With GGA-PBEsol, we obtain for Na2NbBiO6 (R3, #146) (remark: doubtful) a harmonic mean of the directional hole effective masses of 3.086 mₑ. With GGA-PBEsol, we obtain for GaAlP2 (P-4m2, #115) a harmonic mean of the directional hole effective masses of 0.270 mₑ, an arithmetic mean of the Voigt and Reuss shear moduli of 49.18 GPa, an aggregate Young's modulus Y (VRH) of 123.9 GPa, an elastic modulus C11 of 161.0 GPa and an elastic modulus C12 of 33.72 GPa.